Computed values

Calculations on As3N5 (Imm2) (+2.4% biaxial strain in the (100) plane) with r2SCAN yield a longest center-to-vertex distance in the As coordination polyhedron of 1.888 angstrom and an ε_zz (z normal to the (100) plane) of -0.151 %.
With PBE, we obtain for GaAlAs2 (C222) (+3% biaxial strain in the (010) plane) a longest center-to-vertex distance in the As coordination polyhedron of 2.526 angstrom and an ε_zz (z normal to the (010) plane) of -2.788 %.
With r2SCAN, we obtain for ordered In₀.₂₅Ga₀.₂₅Al₀.₅As₀.₂₅Sb₀.₇₅ (Pm, No. 6) (-1% uniaxial strain along [010]) a longest center-to-vertex distance in the As coordination polyhedron of 2.554 angstrom and an average lateral strain of 0.228 %.
With r2SCAN, we obtain for ordered Ga₀.₇₅Al₀.₂₅As₀.₇₅Sb₀.₂₅ (Cm, No. 8) (-0.8% uniaxial strain along [001]) a longest center-to-vertex distance in the As coordination polyhedron of 2.490 angstrom and an average lateral strain of 0.182 %.
With PBE, we obtain for InGaPAs (Cm) (-0.75% biaxial strain in the (001) plane) a longest center-to-vertex distance in the As coordination polyhedron of 2.643 angstrom and an ε_zz (z normal to the (001) plane) of 0.576 %.
With PBE, we obtain for ordered In₀.₆Al₀.₄As₀.₄Sb₀.₆ (Imm2, No. 44) (-0.75% biaxial strain in the (001) plane) a longest center-to-vertex distance in the As coordination polyhedron of 2.696 angstrom and an ε_zz (z normal to the (001) plane) of 0.783 %.
Calculations on GaAl2As3 (Imm2) with PBEsol yield a longest center-to-vertex distance in the As coordination polyhedron of 2.460 angstrom.
With PBE+D3(BJ), we obtain for As₂Se₃ (C2/m, No. 12) (+1% uniaxial strain along [001]) a longest center-to-vertex distance in the As coordination polyhedron of 2.782 angstrom and an average lateral strain of -0.224 %.
Calculations on As₂Cu₃I₂Ta (Cmm2, No. 35) (at 6 GPa) with PBEsol yield a longest center-to-vertex distance in the As coordination polyhedron of 2.476 angstrom and a dilatation ΔV/V of -12.85 %.
With r2SCAN, we obtain for B3PAs2 (Imm2) (+2.4% biaxial strain in the (100) plane) a longest center-to-vertex distance in the As coordination polyhedron of 2.123 angstrom and an ε_zz (z normal to the (100) plane) of -0.520 %.
With PBEsol, we obtain for In2Ga2PAs2Sb (Pmm2) (+0.8% uniaxial strain along [001]) a longest center-to-vertex distance in the As coordination polyhedron of 2.626 angstrom and an average lateral strain of -0.273 %.
With PBE+D3(BJ), we obtain for Se3As2S11 (P-1) (-1.6% uniaxial strain along [001]) a longest center-to-vertex distance in the As coordination polyhedron of 2.255 angstrom and an average lateral strain of 0.223 %.